Ba₃Tm₂UO₉ in C2/c was studied in DFT (r2SCAN) (remark: 4f levels left out), where its calculated band gap Eg equals 1.97 eV.